Simulation summary

an amorphous oxide with a metal composition of In:Ga:Zn = 10:1:1 (defect-free) was studied in HSE06 on r2SCAN geometries (remark: such values missed their lab check, which had only other elements; a learned potential made the glass), where its mean size of the quadrupole coupling C_Q of ¹¹⁵In (mean over 7 quenched samples) equals 212 MHz, its mean size of the quadrupole coupling C_Q of ¹¹⁵In (lowest of 7 quenched samples) equals 201 MHz, its mean size of the quadrupole coupling C_Q of ¹¹⁵In (highest of 7 quenched samples) equals 225 MHz and its scatter (1σ) of the mean size of the quadrupole coupling C_Q of ¹¹⁵In (over 7 quenched samples) equals 9 MHz.
amorphous InGaZnO4 quenched at 3 K/ps (defect-free) was studied in HSE06 on r2SCAN geometries (remark: such values missed their lab check, which had only other elements; a learned potential made the glass), where its mean size of the quadrupole coupling C_Q of ¹¹⁵In (mean over 8 quenched samples) equals 217 MHz, its mean size of the quadrupole coupling C_Q of ¹¹⁵In (lowest of 8 quenched samples) equals 191 MHz, its mean size of the quadrupole coupling C_Q of ¹¹⁵In (highest of 8 quenched samples) equals 239 MHz and its scatter (1σ) of the mean size of the quadrupole coupling C_Q of ¹¹⁵In (over 8 quenched samples) equals 15 MHz.
Within r2SCAN with semicore states, the 7 In atoms in amorphous oxide with a metal composition of In:Ga:Zn = 1:3:6 (defect-free, quenched sample 7) (remark: such values missed their lab check, which had only other elements; a learned potential made the glass) is found to have a mean size of the quadrupole coupling C_Q of ¹¹⁵In (over all) of 199 MHz and a mean size of the quadrupole coupling C_Q of ¹¹⁵In (over the 4 bonded to 5 O) of 174 MHz.